{"compound": "AuAg", "space_group": "P-6m2", "method": "HSE06", "density of electronic states g(E) within roughly 0.2 eV on either side of the Fermi level [states/eV per atom]": 0.202, "average Fermi velocity [10⁵ m/s]": 14.36}